According to DFT-HSE06, a (1 0 1)-oriented Ge1 S1 Y1 surface [P4/nmm, tetragonal] (17.2 Å film) has a work function of 4.36 eV.
According to DFT-r2SCAN, a (1 1 0)-oriented L21 MnFe2Ge surface (6.0 Å film) (remark: doubtful) has a work function of 4.54 eV.
According to DFT-r2SCAN, a (0 1 0)-oriented Ti3 V1 surface [Cmcm, orthorhombic] (8.4 Å film) has a work function of 3.80 eV.
At the WC level, a (0001)-oriented Ag3 Sn1 surface [P63/mmc, hexagonal] (9.5 Å film) shows a work function of 4.38 eV.